First-principles data

| Formula | Space group | Method | Near-Fermi-level density of states (DOS, window half-width ≈ 0.4 eV) [states/eV per atom] |
|---|---|---|---|
| Ta10Ge5Si | F222 | HSEsol | 0.306 |
| V$_2$IrRh$_5$ | #38 | MS-B86bl | 0.625 |